We ran r²SCAN+rVV10 on ordered Sn₀.₂₅Ge₀.₇₅Te (#160) and found that its density is 6.10 g/cm³, its energy above competing phases is 38 meV/atom and its cohesive energy is 3.29 eV/atom.
When ErRh₂Si₂ (#139) is calculated with DFT-r2SCAN, the density is 8.91 g/cm³, the energy above competing phases is -102 meV/atom and the states at Fermi level is 0.42 per eV per atom.
We ran DFT-r2SCAN on Hf₄N₃ (#160) and found that its density is 13.55 g/cm³, its energy above competing phases is 53 meV/atom, its cohesive energy is 7.33 eV/atom and its states at Fermi level is 0.38 per eV per atom.
We ran DFT-r2SCAN on Y₂HgTe (#63) and found that its density is 7.52 g/cm³, its energy above competing phases is -1 meV/atom, its cohesive energy is 3.83 eV/atom and its states at Fermi level is 0.59 per eV per atom.
We ran DFT-r2SCAN on full-Heusler Pd₂MnSb and found that its density is 9.69 g/cm³, its energy above competing phases is 40 meV/atom, its cohesive energy is 3.94 eV/atom and its states at Fermi level is 0.32 per eV per atom.
We ran r²SCAN+rVV10 on TaOsTe₄ (#31) and found that its density is 9.34 g/cm³, its energy above competing phases is 7 meV/atom, its cohesive energy is 4.78 eV/atom and its states at Fermi level is 0.36 per eV per atom.
We ran DFT-r2SCAN on MnTaO₄ (#2) and found that its density is 7.55 g/cm³, its energy above competing phases is 0 meV/atom and its cohesive energy is 6.43 eV/atom.
When LuWO₄ (#13) is calculated with r²SCAN+U, the density is 9.93 g/cm³ and the energy above competing phases is 9 meV/atom.
When Hf₉W₄As (#194) is calculated with DFT-r2SCAN, the density is 14.17 g/cm³, the energy above competing phases is -3 meV/atom, the cohesive energy is 6.85 eV/atom and the states at Fermi level is 0.55 per eV per atom.
When Ba₃Gd₂O₇ (#139) is calculated with DFT-r2SCAN, the density is 6.52 g/cm³, the energy above competing phases is 100 meV/atom, the cohesive energy is 5.75 eV/atom and the states at Fermi level is 0.12 per eV per atom.
When Ca₂PtAg (#11) is calculated with DFT-r2SCAN, the density is 6.53 g/cm³, the energy above competing phases is -1 meV/atom, the cohesive energy is 3.86 eV/atom and the states at Fermi level is 0.35 per eV per atom.
When BiSc6Te5 (C2/m) is calculated with r²SCAN+rVV10, the density is 6.06 g/cm³, the energy above competing phases is 63 meV/atom, the cohesive energy is 4.56 eV/atom and the states at Fermi level is 0.67 per eV per atom.
When scandium carbodiimide (#167) is calculated with r²SCAN+rVV10, the density is 2.38 g/cm³, the energy above competing phases is -57 meV/atom and the cohesive energy is 6.37 eV/atom.
When SbTeS₄ (#10) is calculated with rev-vdW-DF2, the density is 4.35 g/cm³, the energy above competing phases is 81 meV/atom and the states at Fermi level is 0.48 per eV per atom.
When Pd₃Sn₂Sb (#63) is calculated with r²SCAN+rVV10, the density is 9.40 g/cm³, the energy above competing phases is 5 meV/atom, the cohesive energy is 4.34 eV/atom and the states at Fermi level is 0.48 per eV per atom.
When Ti₂N₂F (#139) is calculated with DFT-r2SCAN, the density is 4.51 g/cm³, the energy above competing phases is -27 meV/atom, the cohesive energy is 6.28 eV/atom and the states at Fermi level is 0.39 per eV per atom.
We ran DFT-r2SCAN on Y3InO6 (Cmc21) and found that its density is 5.76 g/cm³, its energy above competing phases is 57 meV/atom and its cohesive energy is 6.49 eV/atom.
When tau-boride Co₂₀Al₃B₆ is calculated with DFT-r2SCAN, the density is 7.83 g/cm³, the energy above competing phases is 34 meV/atom and the cohesive energy is 5.11 eV/atom.
We ran DFT-r2SCAN on Ti₂CuIn (#139) and found that its density is 6.84 g/cm³, its energy above competing phases is 33 meV/atom, its cohesive energy is 4.10 eV/atom and its states at Fermi level is 0.38 per eV per atom.
When Rb₂SiS₃ (#12) is calculated with DFT-r2SCAN, the density is 2.72 g/cm³, the energy above competing phases is -40 meV/atom and the cohesive energy is 3.82 eV/atom.
When α-lanthanum metaborate is calculated with DFT-r2SCAN, the density is 4.20 g/cm³, the energy above competing phases is 7 meV/atom and the cohesive energy is 6.93 eV/atom. Experiment gives it a density of 4.219 g/cm³ (single crystal, calculated from X-ray cell).
We ran DFT-r2SCAN on GdRuSn (#189) and found that its density is 9.81 g/cm³, its energy above competing phases is 65 meV/atom, its cohesive energy is 5.04 eV/atom and its states at Fermi level is 0.70 per eV per atom.
When HgTl₅Te₂ (#140) is calculated with DFT-r2SCAN, the density is 9.38 g/cm³, the energy above competing phases is 40 meV/atom, the cohesive energy is 2.17 eV/atom and the states at Fermi level is 0.47 per eV per atom.
When Zr6P2N (P-62m) is calculated with DFT-r2SCAN, the density is 6.61 g/cm³, the energy above competing phases is 343 meV/atom, the cohesive energy is 6.02 eV/atom and the states at Fermi level is 0.73 per eV per atom.
We ran r²SCAN+rVV10 on ilmenite-type TiSnO₃ (#148) and found that its density is 4.69 g/cm³, its energy above competing phases is 27 meV/atom and its cohesive energy is 5.97 eV/atom.
We ran DFT-r2SCAN on Mg₂Te₃O₈ (#15) and found that its density is 4.92 g/cm³, its energy above competing phases is -28 meV/atom and its cohesive energy is 4.28 eV/atom.
When TmVO₃ (#62) is calculated with DFT-r2SCAN, the density is 8.17 g/cm³ and the energy above competing phases is -27 meV/atom.
When schafarzikite-type MgSb₂O₄ is calculated with DFT-r2SCAN, the density is 5.11 g/cm³, the energy above competing phases is -53 meV/atom and the cohesive energy is 4.51 eV/atom. In experiments on it, the density is 5.09 g/cm³.
When ordered Cs₀.₅Na₀.₅F (#129) is calculated with r²SCAN+rVV10, the density is 4.22 g/cm³, the energy above competing phases is 20 meV/atom and the cohesive energy is 3.85 eV/atom.
When DyTiFe₅Co₆ (#44) is calculated with DFT-r2SCAN, the density is 8.38 g/cm³, the energy above competing phases is 124 meV/atom and the states at Fermi level is 0.76 per eV per atom.
When CaCu2SiSe4 (I-42m) is calculated with DFT-r2SCAN, the density is 4.61 g/cm³, the energy above competing phases is 64 meV/atom and the cohesive energy is 3.88 eV/atom.
When YZr₅O₁₂ (#1) is calculated with DFT-r2SCAN, the density is 5.77 g/cm³, the energy above competing phases is 87 meV/atom and the cohesive energy is 7.29 eV/atom.